Computed values

antipolar o-HfO₂ (Pbca) with 6.25% Lu cation substitution compensated by 1.56% vacancies on the O sublattice, Hf₃₀Lu₂O₆₃ SQS supercell, one configuration, matched to the polar phase's (111) plane at -2% biaxial strain, own lowest-energy orientation
functional: r2SCAN+rVV10
CN_eff(Lu): 6.4
average bond distance of Lu to its bonded neighbors: 2.195 Å
CN_eff(Hf): 6.7
average bond distance of Hf to its bonded neighbors: 2.117 Å
CN_eff(O): 3.4
average bond distance of O to its bonded neighbors: 2.119 Å